Na₇Li₂Ca₃O₄ [P3̄m1] / r2SCAN meta-GGA / theoretical density: 1.74 g/cc / E_coh per atom: 3.24 eV atom⁻¹ / electronic DOS g(E_F): 0.188 per eV per atom